{"formula": "ordered Ba0.5Sr0.5ZrO3", "sg": "P4/mmm", "case": "ε_biax = +1.2% in the (001) plane", "xc": "PBE0@PBE", "calculated band-gap energy [eV]": 5.7}
{"formula": "ordered Sn0.75Si0.25O2", "sg": "Immm", "xc": "r2SCAN", "remark": "doubtful", "calculated band-gap energy [eV]": 2.3}